With r²SCAN, we obtain for a N_i (q = 0) center in monoclinic Na3BN2 (P21/c, no. 14) (24-atom cell) a net spin moment of the cell of 1 μB and a largest spin moment on one atom of 0.366 μB.
With vdW-DF-cx, we obtain for a Fe_Mn center (site 1 of 2) in monoclinic YMn2O4 (C2/c, no. 15) (25% Fe) (remark: not the ground state) a net spin moment of the cell of 17 μB and a largest spin moment on one atom of 4.548 μB.
Calculations on a Sb_S center in orthorhombic CsCNS (Pnma, no. 62) (25% Sb) with GGA-PBE yield a net spin moment of the cell of 1 μB and a largest spin moment on one atom of 0.107 μB.
Calculations on a V_Sn (q = 0) center in orthorhombic SnSi3 (Pmn21, no. 31) (32-atom cell) with LDA (remark: doubtful) yield a net spin moment of the cell of 0.195 μB and a largest spin moment on one atom of 0.202 μB.
Calculations on a Ga_Si center in β-cristobalite SiO2 (I-42d, no. 122) (under +1% of biaxial strain in the (001) plane, 1 in 8) with rSCAN yield a net spin moment of the cell of 1 μB and a largest spin moment on one atom of 0.106 μB.
Calculations on a V_In (q = 0) center in trigonal InGa3N4 (P3m1, no. 156) (32-atom cell) with r²SCAN (remark: doubtful) yield a net spin moment of the cell of 2.999 μB.
Calculations on a V_Mo (q = 0) center (site 1 of 4) in trigonal Mo2SeTe3 (P3m1, no. 156) (36-atom cell) with r²SCAN+rVV10 (remark: doubtful) yield a net spin moment of the cell of 0.500 μB and a largest spin moment on one atom of 0.048 μB.
With LDA, we obtain for an As_Se center (2-fold site) in monoclinic LiPSe2 (Cc, no. 9) (under +2.4% of biaxial strain in the (100) plane (on the ordered crystal's own axes), 1 in 16) (remark: doubtful: the moment doesn't fit the electron count, so bands are partly filled on this k-mesh) a net spin moment of the cell of 0.557 μB and a largest spin moment on one atom of 0.155 μB.
With r²SCAN, we obtain for Sc substituting for Zr in ZrCoNiSi2 (I-4m2) (1 in 5) (remark: doubtful) a net spin moment of the cell of 5.849 μB.
Calculations on a Se_Cl center in a sheet of AlCl3 (under +1% of biaxial strain in its plane, 16.7% Se) with GGA-PBEsol yield a net spin moment of the cell of 1 μB and a largest spin moment on one atom of 0.519 μB.
Calculations on a V_Mo (q = 0) center in hexagonal WMoS4 (P-6m2, no. 187) (24-atom cell) with LDA (remark: doubtful: the moment doesn't fit the electron count, so bands are partly filled on this k-mesh) yield a net spin moment of the cell of 1.825 μB and a largest spin moment on one atom of 0.244 μB.
Calculations on C substituting for N (site 1 of 2) in beta-Si3N4 (P63/m) (1 in 24) with GGA-PBEsol yield a net spin moment of the cell of 1 μB and a largest spin moment on one atom of 0.370 μB.